* GeSi3 (P-4m2), Au on Si's site, an ordered alloy, on the 2g site with 2 Si + 2 Ge neighbours at a mean 2.38 Å: HSE06 distance from the Au atom to its nearest neighbour, Si (charge +1) 2.43 Å, displacement of the Au atom from the lattice site (charge +1) 0.07 Å, distance from the Au atom to its nearest neighbour, Si (charge 0) 2.37 Å, displacement of the Au atom from the lattice site (charge 0) 0.19 Å, distance from the Au atom to its nearest neighbour, Si (charge -1) 2.37 Å, displacement of the Au atom from the lattice site (charge -1) 0.16 Å
* zinc-blende GeSi (F-43m), interstitial Au: DD-RSH-CAM distance from the Au atom to its nearest neighbour, Si (charge +1) 2.44 Å, distance from the Au atom to its nearest neighbour, Si (charge 0) 2.45 Å